First-principles data

PBEsol+D3 gives InGa3Se4 (P3m1) (-0.5% biaxial strain in the (0001) plane) a hole mass (harmonic mean over directions) of 0.176 m_e, an energy relative to the unstrained cell of 0.472 meV/atom and a mean in-plane stress, positive in tension of -0.546 GPa.